DFT results

* F-covered AlN(0001) (3 F per 4 topmost Al), surface Al atom (bonded to 3 N, and to Cl of the adsorbate; 1.7 Å below the adsorbate-free surface's top heavy atom) beside reacted SiMe3Cl (split into C3H9Si (on F) and Cl (on Al)), θ = 1.00 nm⁻²: PBEsol ΔSCF on r2SCAN+rVV10 geometries (remark: its lab check passed, but had no case like this; the slab has an unscreened polarization field; the slab's own field lowers the top's lines by roughly 0.55 eV against the substrate's; other products may be lower) core-level Al 2p3/2 binding-energy shift (relative to the substrate's own line) -0.11 eV